According to r2SCAN+D4, rhombohedral Ga9Sb7Se9 [R3, #146] has a formation energy of -0.45 eV per atom. At the DFT (r2SCAN) level, tetragonal LiHo3Se4 [I4/mmm, #139] shows a density of 7.45 g/cm³, an energy above competing phases of -5 meV/atom and a states at Fermi level of 0.31 per eV per atom. According to hybrid DFT (HSE06), trigonal Li18CaMg2Hf6Zr6N24 [P-3m1, #164] has a calculated least direct gap of 2.74 eV and a calculated band gap with spin-orbit coupling of 1.96 eV. According to hybrid DFT (HSE06), AcP [P63/mmc] has a calculated least direct gap of 0.77 eV and a density of 6.77 g/cm³. At the DFT (r2SCAN) level, tetragonal KLaMgTeO6 [I-4, #82] shows a magnetic moment of 0.00 μB per atom. According to DFT (r2SCAN), cubic Ni7Ge [Fm-3m, #225] has a density of 9.28 g/cm³, an energy above competing phases of 21 meV/atom, a cohesive energy of 4.66 eV/atom and a states at Fermi level of 0.85 per eV per atom. According to r2SCAN+rVV10, KYGeS3 [P21/m] has a shear modulus of 21 GPa and a Young's modulus of 52 GPa. According to DFT (r2SCAN), BCN [Cc] has a formation energy of -0.83 eV per atom. According to DFT (r2SCAN), a (0 0 1)-oriented monoclinic La2BC surface [P2_1/m, #11] has a work function of 2.80 eV. According to DFT (r2SCAN), NaAlO2 [Pna21] has a bulk modulus of 88 GPa. At the r2SCAN+U level, Tl8Ru8O27 [C2] shows a shear modulus of 66 GPa and a Young's modulus of 176 GPa. According to DFT (r2SCAN), tetragonal LuScTi4Ni8Pd10 [P4mm, #99] has a calculated band gap of 0.00 eV. At the r2SCAN+U level, rhombohedral MgVO2 [R-3m, #166] shows a density of 4.61 g/cm³ and an energy above competing phases of -1 meV/atom. According to r2SCAN+U+rVV10, monoclinic HfTaMoO6 [P2_1/c, #14] has a calculated band gap of 2.68 eV. According to DFT (r2SCAN), Sc2TaN3 [P63/mmc] has a formation energy of -1.98 eV per atom. At the DFT (r2SCAN) level, the (01-14) surface of Y6PtTe5 [P-3m1] (remark: on (01−14), next to Y) shows a barrier to splitting gaseous H2 in r2SCAN of 0.1 eV, a barrier to splitting adsorbed H2 in r2SCAN of 0.27 eV and a transition-state energy for splitting H2 in r2SCAN of 0.10 eV.